Computed values

formula	case	functional	remark	result
reaction Me-amd* → CH3CNCH3* + CH3N* on Al/Sc-terminated Al3Sc(111)	Me-amd: N,N'-dimethylacetamidinate	harmonic transition-state theory on rev-vdW-DF2	this method missed its lab check on barriers	base-10 logarithm of the forward reaction rate constant in s⁻¹ at 200 °C 9.5; base-10 logarithm of the forward reaction rate constant in s⁻¹ at 300 °C 10.0; base-10 logarithm of the forward reaction rate constant in s⁻¹ at 400 °C 10.4; log10(k_rev/s⁻¹) at 300 °C, per site at unit coverages 1.3
dissociation of adsorbed CH₂NH into adsorbed CH₂N and adsorbed H on the Si-terminated (021) surface of C49-TiSi₂ (indexed with a < c < b)	-	harmonic transition-state theory on rev-vdW-DF2	this method missed its lab check on barriers; the surface itself rearranges	base-10 logarithm of the forward reaction rate constant in s⁻¹ at 200 °C 5.9; base-10 logarithm of the forward reaction rate constant in s⁻¹ at 300 °C 7.2; base-10 logarithm of the forward reaction rate constant in s⁻¹ at 400 °C 8.1
the reaction Ta(CO)4* → Ta(CO)3* + CO* on Al-terminated Al3Ta(110)	-	harmonic transition-state theory on rev-vdW-DF2	this method missed its lab check on barriers	base-10 logarithm of the forward reaction rate constant in s⁻¹ at 200 °C 7.9; base-10 logarithm of the forward reaction rate constant in s⁻¹ at 300 °C 8.9; base-10 logarithm of the forward reaction rate constant in s⁻¹ at 400 °C 9.5; log10(k_rev/s⁻¹) at 300 °C, per site at unit coverages 9.7
Ir(CH₂CHCH₂)₃(a) → Ir(CH₂CHCH₂)₂(a) + CH₂CHCH₂(a), IrAl(110), Al/Ir termination	-	harmonic transition-state theory on optB88-vdW//rev-vdW-DF2	the same calculation in rev-vdW-DF2 missed its lab check on barriers; only an estimate, as no saddle converged	base-10 logarithm of the forward reaction rate constant in s⁻¹ at 200 °C 6.4; base-10 logarithm of the forward reaction rate constant in s⁻¹ at 300 °C 7.8; base-10 logarithm of the forward reaction rate constant in s⁻¹ at 400 °C 8.7; log10 of the reactive sticking probability at 300 °C -4.0
MoCl₄(a) + H(a) → MoCl₃(a) + HCl(a) reaction on the Si-terminated (10-11) slab of hexagonal MoSi₂	-	harmonic transition-state theory on optB88-vdW//rev-vdW-DF2	the same calculation in rev-vdW-DF2 missed its lab check on barriers; the surface itself rearranges; the saddle is only one stage's, and another may be higher; DFT didn't follow the whole path	log10 k_fwd (s⁻¹ per site, unit coverages) at 200 °C 0.5; log10 k_fwd (s⁻¹ per site, unit coverages) at 300 °C 2.7; log10 k_fwd (s⁻¹ per site, unit coverages) at 400 °C 4.2; log10(k_rev/s⁻¹) at 300 °C, per site at unit coverages 4.9
the reaction NH* → H* + N* on Ir(211)	-	harmonic transition-state theory on optB88-vdW//rev-vdW-DF2	the same calculation in rev-vdW-DF2 missed its lab check on barriers	base-10 logarithm of the forward reaction rate constant in s⁻¹ at 200 °C 1.5; base-10 logarithm of the forward reaction rate constant in s⁻¹ at 300 °C 3.5; base-10 logarithm of the forward reaction rate constant in s⁻¹ at 400 °C 4.9; log10(k_rev/s⁻¹) at 300 °C, per site at unit coverages 1.8
reaction Ti(N(CH3)2)2* + H* → Ti(N(CH3)2)* + HN(CH3)2* on N/Ti-terminated TiN(100)	-	harmonic transition-state theory on r²SCAN+rVV10//rev-vdW-DF2	the same calculation in rev-vdW-DF2 missed its lab check on barriers; the saddle is only one stage's, and another may be higher; DFT didn't follow the whole path	log10 k_fwd (s⁻¹ per site, unit coverages) at 200 °C -7.3; log10 k_fwd (s⁻¹ per site, unit coverages) at 300 °C -3.6; log10 k_fwd (s⁻¹ per site, unit coverages) at 400 °C -1.1; log10(k_rev/s⁻¹) at 300 °C, per site at unit coverages 7.9
reaction Mo(CH2CHCH2)(Cp)* → Mo(CH2CHCH2)* + (Cp)* on Mo(110)	-	harmonic transition-state theory on r²SCAN+rVV10//rev-vdW-DF2	the same calculation in rev-vdW-DF2 missed its lab check on barriers; close to its periodic image, so may depend on the cell's size; DFT didn't follow the whole path	base-10 logarithm of the forward reaction rate constant in s⁻¹ at 200 °C 2.4; base-10 logarithm of the forward reaction rate constant in s⁻¹ at 300 °C 4.1; base-10 logarithm of the forward reaction rate constant in s⁻¹ at 400 °C 5.4; log10(k_rev/s⁻¹) at 300 °C, per site at unit coverages 2.9
decomposition of surface-bound SiH₂N(CH₃)₂ to surface-bound N(CH₃)₂ and SiH₂ on silicon-terminated NbSi₂(10-12)	-	harmonic transition-state theory on r²SCAN+rVV10//rev-vdW-DF2	the same calculation in rev-vdW-DF2 missed its lab check on barriers; the barrier may be too low, as DFT didn't follow the whole path	base-10 logarithm of the forward reaction rate constant in s⁻¹ at 200 °C 8.4; base-10 logarithm of the forward reaction rate constant in s⁻¹ at 300 °C 9.3; base-10 logarithm of the forward reaction rate constant in s⁻¹ at 400 °C 9.8; log10(k_rev/s⁻¹) at 300 °C, per site at unit coverages 7.4
step in which adsorbed Al(CH₃)₂Cl and adsorbed RuCl₂(CO)₃ react to give adsorbed Al(CH₃)₂Cl₂ and adsorbed RuCl(CO)₃ on Al-terminated RuAl(100)	-	harmonic transition-state theory on RPBE//rev-vdW-DF2	close to its periodic image, so may depend on the cell's size; no saddle, as the path falls straight to the products	log10 k_fwd (s⁻¹ per site, unit coverages) at 200 °C 7.6; log10 k_fwd (s⁻¹ per site, unit coverages) at 300 °C 8.4; log10 k_fwd (s⁻¹ per site, unit coverages) at 400 °C 8.9; log10(k_rev/s⁻¹) at 300 °C, per site at unit coverages 8.7
Rh(acac)(CO)₂* → Rh(CO)₂* + acac* on Rh(211)	acac: acetylacetonate	harmonic transition-state theory on RPBE//rev-vdW-DF2	-	base-10 logarithm of the forward reaction rate constant in s⁻¹ at 200 °C 8.5; base-10 logarithm of the forward reaction rate constant in s⁻¹ at 300 °C 9.2; base-10 logarithm of the forward reaction rate constant in s⁻¹ at 400 °C 9.7; log10(k_rev/s⁻¹) at 300 °C, per site at unit coverages 6.1; log10 of the reactive sticking probability at 300 °C 0.0
the reaction NH2* + O* → NH* + OH* on Si-terminated tetragonal WSi2(112)	-	harmonic transition-state theory on RPBE//rev-vdW-DF2	the surface itself rearranges	log10 k_fwd (s⁻¹ per site, unit coverages) at 200 °C 0.2; log10 k_fwd (s⁻¹ per site, unit coverages) at 300 °C 2.2; log10 k_fwd (s⁻¹ per site, unit coverages) at 400 °C 3.7
surface decomposition of Ni(NO)* to Ni* + NO* over Ni(111)	-	harmonic transition-state theory on RPBE//rev-vdW-DF2	a ligand is bound by another atom than usual	base-10 logarithm of the forward reaction rate constant in s⁻¹ at 200 °C 12.0; base-10 logarithm of the forward reaction rate constant in s⁻¹ at 300 °C 12.1; base-10 logarithm of the forward reaction rate constant in s⁻¹ at 400 °C 12.3
surface reaction cyclo[C(CH₂CH₃)(SiH)CHCHCHCH](ads) → EtCp(ads) + SiH(ads) on NiSi(111) with mixed Ni/Si termination	-	harmonic transition-state theory on r²SCAN+rVV10//rev-vdW-DF2	the same calculation in rev-vdW-DF2 missed its lab check on barriers; the surface itself rearranges	base-10 logarithm of the forward reaction rate constant in s⁻¹ at 200 °C 7.3; base-10 logarithm of the forward reaction rate constant in s⁻¹ at 300 °C 8.4; base-10 logarithm of the forward reaction rate constant in s⁻¹ at 400 °C 9.1
Al(N(CH₃)₂)3* + TiF₄* → Al(N(CH₃)₂)3F* + TiF₃* on the Al-terminated γ-TiAl(110) surface	-	harmonic transition-state theory on rev-vdW-DF2	this method missed its lab check on barriers	log10 k_fwd (s⁻¹ per site, unit coverages) at 200 °C 0.4; log10 k_fwd (s⁻¹ per site, unit coverages) at 300 °C 2.7; log10 k_fwd (s⁻¹ per site, unit coverages) at 400 °C 4.3; log10(k_rev/s⁻¹) at 300 °C, per site at unit coverages 9.1
the reaction HCl* → Cl* + H* on Si-terminated TaSi2(10-12)	-	harmonic transition-state theory on rev-vdW-DF2	this method missed its lab check on barriers	base-10 logarithm of the forward reaction rate constant in s⁻¹ at 200 °C 11.1; base-10 logarithm of the forward reaction rate constant in s⁻¹ at 300 °C 11.2; base-10 logarithm of the forward reaction rate constant in s⁻¹ at 400 °C 11.2; log10(k_rev/s⁻¹) at 300 °C, per site at unit coverages 0.1; log10 of the reactive sticking probability at 300 °C -0.9
loss of one H atom from adsorbed CH₃CH₂CH₂ to the surface, forming CH₃CHCH₂* and H*, on Al-terminated Al₃Ti(110)	-	harmonic transition-state theory on optB88-vdW//rev-vdW-DF2	the same calculation in rev-vdW-DF2 missed its lab check on barriers	base-10 logarithm of the forward reaction rate constant in s⁻¹ at 200 °C 2.0; base-10 logarithm of the forward reaction rate constant in s⁻¹ at 300 °C 3.9; base-10 logarithm of the forward reaction rate constant in s⁻¹ at 400 °C 5.2; log10(k_rev/s⁻¹) at 300 °C, per site at unit coverages 8.4
the reaction Ru(C6H6)(chd)* → Ru(C6H6)* + chd* on Ru(0001)	chd: 1,3-cyclohexadiene	harmonic transition-state theory on r²SCAN+rVV10//rev-vdW-DF2	the same calculation in rev-vdW-DF2 missed its lab check on barriers; the path may rise further; only an estimate, as no saddle converged	base-10 logarithm of the forward reaction rate constant in s⁻¹ at 200 °C -2.4; base-10 logarithm of the forward reaction rate constant in s⁻¹ at 300 °C 0.3; base-10 logarithm of the forward reaction rate constant in s⁻¹ at 400 °C 2.2; log10(k_rev/s⁻¹) at 300 °C, per site at unit coverages -21.5; log10 of the reactive sticking probability at 300 °C 0.0
CH₃C(C)CH(a) → CH₃CC(a) + CH(a), NiAl(110), Al/Ni termination	-	harmonic transition-state theory on optB88-vdW//rev-vdW-DF2	the same calculation in rev-vdW-DF2 missed its lab check on barriers	base-10 logarithm of the forward reaction rate constant in s⁻¹ at 200 °C 1.4; base-10 logarithm of the forward reaction rate constant in s⁻¹ at 300 °C 3.5; base-10 logarithm of the forward reaction rate constant in s⁻¹ at 400 °C 5.0; log10(k_rev/s⁻¹) at 300 °C, per site at unit coverages 3.7
surface reaction CH₂CO_ads → CH₂C_ads + O_ads on single-crystal Cu(111)	-	harmonic transition-state theory on r²SCAN+rVV10//rev-vdW-DF2	the same calculation in rev-vdW-DF2 missed its lab check on barriers	base-10 logarithm of the forward reaction rate constant in s⁻¹ at 200 °C -0.1; base-10 logarithm of the forward reaction rate constant in s⁻¹ at 300 °C 1.9; base-10 logarithm of the forward reaction rate constant in s⁻¹ at 400 °C 3.4; log10(k_rev/s⁻¹) at 300 °C, per site at unit coverages 5.0; log10 of the reactive sticking probability at 300 °C -9.3
transfer of one H atom from adsorbed cyclo[C(CHCH₃)CHCHCHCH] to the surface, giving cyclo[C(CHCH₃)CCHCHCH]*, on the silicon-terminated (111) facet of NiSi₂	-	harmonic transition-state theory on r²SCAN+rVV10//rev-vdW-DF2	the same calculation in rev-vdW-DF2 missed its lab check on barriers	base-10 logarithm of the forward reaction rate constant in s⁻¹ at 200 °C -2.4; base-10 logarithm of the forward reaction rate constant in s⁻¹ at 300 °C 0.3; base-10 logarithm of the forward reaction rate constant in s⁻¹ at 400 °C 2.2; log10(k_rev/s⁻¹) at 300 °C, per site at unit coverages 3.3; log10 of the reactive sticking probability at 300 °C 0.0
the reaction SiCl2I2* → SiCl2I* + I* on Co/Si-terminated CoSi(100)	-	harmonic transition-state theory on RPBE//rev-vdW-DF2	an adsorbed state has a lower form, perhaps behind a barrier	base-10 logarithm of the forward reaction rate constant in s⁻¹ at 200 °C 11.4; base-10 logarithm of the forward reaction rate constant in s⁻¹ at 300 °C 11.6; base-10 logarithm of the forward reaction rate constant in s⁻¹ at 400 °C 11.8
decomposition of surface-bound CH₃C(CH)NCCH₃ to surface-bound CH₃C(CH)N and CH₃C on silicon-terminated CoSi₂(111)	-	harmonic transition-state theory on optB88-vdW//rev-vdW-DF2	the same calculation in rev-vdW-DF2 missed its lab check on barriers	base-10 logarithm of the forward reaction rate constant in s⁻¹ at 200 °C 4.6; base-10 logarithm of the forward reaction rate constant in s⁻¹ at 300 °C 6.2; base-10 logarithm of the forward reaction rate constant in s⁻¹ at 400 °C 7.3; log10(k_rev/s⁻¹) at 300 °C, per site at unit coverages 6.8
the reaction PH2* → PH* + H* on Ni-terminated δ-Ni2Si(100) (axes b < a < c)	-	harmonic transition-state theory on optB88-vdW//rev-vdW-DF2	the same calculation in rev-vdW-DF2 missed its lab check on barriers	base-10 logarithm of the forward reaction rate constant in s⁻¹ at 200 °C 8.6; base-10 logarithm of the forward reaction rate constant in s⁻¹ at 300 °C 9.4; base-10 logarithm of the forward reaction rate constant in s⁻¹ at 400 °C 10.0; log10(k_rev/s⁻¹) at 300 °C, per site at unit coverages 10.7